Simulation summary

With LAK on r²SCAN geometries, we obtain for an O atom (bonded to 1 In, 1 Ga and 1 Zn; 3.61 Å from the defect) at an O vacancy (charge 0; the missing O was bonded to 2 Ga and 1 Zn; nearest metals Zn at 1.5 Å, Ga at 1.8 Å, Ga at 2.1 Å, Zn at 3.1 Å and Zn at 3.3 Å) in amorphous 1:1:2 indium-gallium-zinc oxide (remark: such values missed their lab check; a learned potential made the glass; includes a lasting rearrangement of the glass) a quadrupole coupling C_Q of ¹⁷O of -3.45 MHz. With rev-vdW-DF2, we obtain for an ordered monolayer of the aminosilane C16H37NSi (O-H* + R-SiMe2(NMe2) → O-SiMe2R* + HNMe2, R = dodecyl) on Si(111), with one OH on each top Si atom (areal density 2.61 nm⁻², 1-molecule supercell) (remark: this kind of calculation missed its lab check) a monolayer thickness (from the uncoated surface's top atom to the molecules', not counting H) of 10.3 Å.